## La4Sr (I4/mmm, no. 139), Y at the Sr position (Y_Sr), substituted fraction x = 1/5
HSEsol results
N(E) within ~0.4 eV of E_F: 1.210 states/eV per atom